Computed values

W at the Σ7 (321)[-111] symmetric tilt grain boundary in bcc Mo, 1.08 solute atoms per nm² by RPBE (remark: the same calculation in r2SCAN missed its lab check; the solute's site lies off the boundary plane) → most negative segregation energy among the sites, from the most stable site in bulk Mo (negative = attractive) 0.02 eV